Computed values

orthorhombic ordered TaMo₀.₅W₀.₅Si₄ in C222 / MACE-MPA-0 (machine-learned potential) (remark: without LO-TO splitting) / highest optical phonon frequency at Γ 371 1/cm